Calculated properties

Formula  Method  Result
P6₃/mmc Ru (0001) on Cmmm Ta₅B₆ (010)  r2SCAN+rVV10  minimum distance across the interface d_min 2.08 Å
Pm-3m LaZn (110) on Imma Zn₂SnO₄ (001) [spinel (100)]  r2SCAN+rVV10  minimum distance across the interface d_min 2.27 Å; interface dipole barrier -0.456 eV
I4/mmm WSi₂ (001) on P6₃/mmc WS₂ (0001)  r2SCAN+rVV10  minimum distance across the interface d_min 2.78 Å; interface dipole barrier -0.109 eV
Pm-3m TbMg (100) on I-4 Cu₂ZnSnS₄ (100)  r2SCAN+rVV10  minimum distance across the interface d_min 2.51 Å; interface dipole barrier -1.75 eV
Fm-3m Ni(111) on P63/mmc AuSn(0001)  r2SCAN+rVV10  minimum distance across the interface d_min 2.53 Å; work function of the film minus that of the substrate 0.145 eV
Fm-3m TiN(100) on P42/ncm AuBr(001)  r2SCAN+rVV10  minimum distance across the interface d_min 2.91 Å; interface dipole barrier -1.15 eV
P63/mmc Er(10-10) on P63/mmc Al5C3N(0001)  r2SCAN+rVV10  minimum distance across the interface d_min 2.50 Å; interface dipole barrier 0.619 eV
P6₃/mmc Ti₂AlC (0001) on Fm-3m Cs₂PtCl₆ (100), coincidence cell 2  r2SCAN+rVV10  minimum distance across the interface d_min 2.47 Å; interface dipole barrier 0.245 eV